crystal; symmetry; measured; method; result
BP; R-3m, #166; BP (zinc blende, F-43m): band gap = 2.0 eV; hybrid DFT (HSE06); computed bandgap 1.48 eV
Cr4V2O9; P-3c1; -; r2SCAN+U; computed direct gap E_g^dir 1.49 eV
PrOs2; P63/mmc; -; DFT (r2SCAN); "elastic stiffness constant C11 261 GPa; elastic stiffness constant C12 217 GPa; elastic stiffness constant C13 153 GPa; elastic stiffness constant C33 271 GPa; elastic stiffness constant C44 38.2 GPa"
Ba4Au2AsP; P2/m, #10; -; r2SCAN+rVV10; "E_above_hull 90 meV/atom; cohesive energy 3.93 eV atom⁻¹; ρ_calc 5.98 g/cc; formation energy with SOC -1.006 eV atom⁻¹"